PET-OMAD-S+D3(BJ) (machine-learned potential) gives Hg4Br5ClI2 (Fmm2) (remark: doubtful: the cell and its end members may not have kept one structure) an energy of mixing from Hg2Br3I and Hg2Cl3I in the Pmm2 structure of 1.337 meV/atom.